Calculated properties

ScNaNbVO<sub>7</sub> [P1, no. 1]; DFT-HSE06; energy of mixing from ScNaV2O7 and ScNaNb2O7 in the C2 structure: 9.321 meV/atom